B1 PbTe, +2.4% [111] uniaxial strain by SevenNet-0 (machine-learned potential) → frequency of the lowest Γ-point optical mode (negative values denote imaginary frequencies) 42.18 1/cm
LiRh2Al (Fm-3m, No. 225), with the lattice vectors of MnRh2Al by DFT-r2SCAN → frequency of the lowest Γ-point optical mode (negative values denote imaginary frequencies) 147.7 1/cm
BaMgB2O5 (C2, No. 5) by HSE12s → frequency of the lowest Γ-point optical mode (negative values denote imaginary frequencies) 106.3 1/cm
PdAu2In (P4/mmm, No. 123) by DFT-PBEsol → frequency of the lowest Γ-point optical mode (negative values denote imaginary frequencies) 76.79 1/cm
Ga2AlAs3 (P3m1, No. 156) by PET-OMat-S (machine-learned potential) → frequency of the lowest Γ-point optical mode (negative values denote imaginary frequencies) 38.00 1/cm
CsCO3 (R-3c, No. 167) by SevenNet-0 (machine-learned potential) → frequency of the lowest Γ-point optical mode (negative values denote imaginary frequencies) 36.28 1/cm
Cu2SnGeO6 (Pmm2, No. 25) by r²SCAN+D3(BJ) (remark: not the ground state) → frequency of the lowest Γ-point optical mode (negative values denote imaginary frequencies) -31.37 1/cm
CuIn (P6/mmm, No. 191) by PET-OMat-S (machine-learned potential) → frequency of the lowest Γ-point optical mode (negative values denote imaginary frequencies) 57.17 1/cm
SnSTe (I212121), -3% uniaxial strain along [100] by DFT-PBEsol → frequency of the lowest Γ-point optical mode (negative values denote imaginary frequencies) -32.10 1/cm
Al5PBi2Sb2 (R3m, No. 160), ε_biax = +0.8% in the (0001) plane by PET-OMat-S (machine-learned potential) → frequency of the lowest Γ-point optical mode (negative values denote imaginary frequencies) 29.72 1/cm
VRhCoZn (I-4m2, No. 119), under an applied pressure of 20 GPa by PET-MAD-S 1.6 (machine-learned potential) → frequency of the lowest Γ-point optical mode (negative values denote imaginary frequencies) 192.8 1/cm
AuMgBi (P3m1, No. 156) by DFT-r2SCAN → frequency of the lowest Γ-point optical mode (negative values denote imaginary frequencies) 50.97 1/cm
HfSH2 (R3m, No. 160), with the lattice vectors of HfSeH2 by DFT-HSE06 → frequency of the lowest Γ-point optical mode (negative values denote imaginary frequencies) 232.6 1/cm
pyrite-type SnO2, under uniaxial strain of +1% in the [111] direction, other dimensions fixed by rigid-ion Morse (force field) → frequency of the lowest Γ-point optical mode (negative values denote imaginary frequencies) 128.6 1/cm
SrBeSbH (P3m1, No. 156), -3% [0001] uniaxial strain by DFT-HSE06 → frequency of the lowest Γ-point optical mode (negative values denote imaginary frequencies) 128.6 1/cm
HfRuIr6 (P4/mmm, No. 123) by MACE-MPA-0 (machine-learned potential) → frequency of the lowest Γ-point optical mode (negative values denote imaginary frequencies) 97.93 1/cm